Simulation summary

With r²SCAN+rVV10, we obtain for TlPrHgTe3 in R3m an energy above the lowest-energy combination of other phases of 28 meV/atom.

With r²SCAN, we obtain for NiMn2Cr2O8 in C2/m an energy above the lowest-energy combination of other phases of 99 meV/atom.